{"formula": "reaction Ru(PhEt)* → Ru* + PhEt* on Ru(10-11)", "case": "PhEt: ethylbenzene", "xc": "harmonic transition-state theory on RPBE//rev-vdW-DF2", "remark": "close to its periodic image, so may depend on the cell's size; DFT didn't follow the whole path", "log10 k_fwd (s⁻¹) at 200 °C": -5.1, "log10 k_fwd (s⁻¹) at 300 °C": -2.1, "log10 k_fwd (s⁻¹) at 400 °C": -0.1, "common logarithm of the rate constant of the back reaction in s⁻¹ per site, at 300 °C and unit coverages": 0.4}
{"formula": "reaction MoO2(acac)2* → MoO2(CH3C(O)CHC(CH2)O)(acac)* + H* on Mo(321)", "case": "acac: acetylacetonate", "xc": "harmonic transition-state theory on optB88-vdW//rev-vdW-DF2", "remark": "the same calculation in rev-vdW-DF2 missed its lab check on barriers", "log10 k_fwd (s⁻¹) at 200 °C": 11.7, "log10 k_fwd (s⁻¹) at 300 °C": 11.9, "log10 k_fwd (s⁻¹) at 400 °C": 12.1, "common logarithm of the rate constant of the back reaction in s⁻¹ per site, at 300 °C and unit coverages": -2.2, "log₁₀ of the surface reaction probability per collision from the gas phase at 300 °C": 0.0}
{"formula": "the reaction SiHN(C(CH3)(NCH3))(CH3)* → Me-amd* + SiH* on Ni(111)", "case": "Me-amd: N,N'-dimethylacetamidinate", "xc": "harmonic transition-state theory on optB88-vdW//rev-vdW-DF2", "remark": "the same calculation in rev-vdW-DF2 missed its lab check on barriers", "log10 k_fwd (s⁻¹) at 200 °C": 11.0, "log10 k_fwd (s⁻¹) at 300 °C": 11.4, "log10 k_fwd (s⁻¹) at 400 °C": 11.6, "common logarithm of the rate constant of the back reaction in s⁻¹ per site, at 300 °C and unit coverages": 10.6}
{"formula": "RhO* → Rh* + O* on Rh(211)", "xc": "harmonic transition-state theory on RPBE//rev-vdW-DF2", "log10 k_fwd (s⁻¹) at 200 °C": 6.3, "log10 k_fwd (s⁻¹) at 300 °C": 7.5, "log10 k_fwd (s⁻¹) at 400 °C": 8.3, "common logarithm of the rate constant of the back reaction in s⁻¹ per site, at 300 °C and unit coverages": 7.9}
{"formula": "the reaction SiCl4* → SiCl3* + Cl* on Mo/Si-terminated tetragonal MoSi2(110)", "xc": "harmonic transition-state theory on rev-vdW-DF2", "remark": "this method missed its lab check on barriers; the barrier may be too low, as DFT didn't follow the whole path", "log10 k_fwd (s⁻¹) at 200 °C": 9.4, "log10 k_fwd (s⁻¹) at 300 °C": 9.9, "log10 k_fwd (s⁻¹) at 400 °C": 10.3, "common logarithm of the rate constant of the back reaction in s⁻¹ per site, at 300 °C and unit coverages": 5.7, "log₁₀ of the surface reaction probability per collision from the gas phase at 300 °C": 0.0}
{"formula": "SiCl2SiCl3* fragmentation step giving SiCl3* + SiCl2* on a CoSi2(110) slab with an Co/Si mixed termination", "xc": "harmonic transition-state theory on optB88-vdW//rev-vdW-DF2", "remark": "the same calculation in rev-vdW-DF2 missed its lab check on barriers", "log10 k_fwd (s⁻¹) at 200 °C": 5.5, "log10 k_fwd (s⁻¹) at 300 °C": 6.7, "log10 k_fwd (s⁻¹) at 400 °C": 7.6, "common logarithm of the rate constant of the back reaction in s⁻¹ per site, at 300 °C and unit coverages": 3.4}
{"formula": "the reaction SiO* → O* + Si* on Si-terminated C54-TiSi2(111)", "xc": "harmonic transition-state theory on rev-vdW-DF2", "remark": "this method missed its lab check on barriers", "log10 k_fwd (s⁻¹) at 200 °C": 9.7, "log10 k_fwd (s⁻¹) at 300 °C": 10.3, "log10 k_fwd (s⁻¹) at 400 °C": 10.7, "log₁₀ of the surface reaction probability per collision from the gas phase at 300 °C": 0.0}
{"formula": "cyclo[C(CH2CH3)(SiCl2)CHCHCHCH]* → cyclo[C(CH2CH3)(SiCl)CHCHCHCH]* + Cl* on Si-terminated IrSi(011) (b < a < c)", "xc": "harmonic transition-state theory on rev-vdW-DF2", "remark": "this method missed its lab check on barriers", "log10 k_fwd (s⁻¹) at 200 °C": 8.8, "log10 k_fwd (s⁻¹) at 300 °C": 9.6, "log10 k_fwd (s⁻¹) at 400 °C": 10.1, "common logarithm of the rate constant of the back reaction in s⁻¹ per site, at 300 °C and unit coverages": 8.6}
{"formula": "CH3NC(CH3)NC(ads) → CH2NC(CH3)NC(ads) + H(ads) on the Ir(111) surface", "xc": "harmonic transition-state theory on r2SCAN+rVV10//rev-vdW-DF2", "remark": "the same calculation in rev-vdW-DF2 missed its lab check on barriers", "log10 k_fwd (s⁻¹) at 200 °C": 9.2, "log10 k_fwd (s⁻¹) at 300 °C": 9.8, "log10 k_fwd (s⁻¹) at 400 °C": 10.3, "common logarithm of the rate constant of the back reaction in s⁻¹ per site, at 300 °C and unit coverages": 4.7}
{"formula": "transfer of one hydrogen atom from adsorbed Mo(NH2)F3 to the Mo/N-terminated β-Mo2N(001) surface to leave adsorbed Mo(NH)F3", "xc": "harmonic transition-state theory on RPBE//rev-vdW-DF2", "remark": "the program warned about an electronic state", "log10 k_fwd (s⁻¹) at 200 °C": 1.8, "log10 k_fwd (s⁻¹) at 300 °C": 3.8, "log10 k_fwd (s⁻¹) at 400 °C": 5.2, "common logarithm of the rate constant of the back reaction in s⁻¹ per site, at 300 °C and unit coverages": 1.6}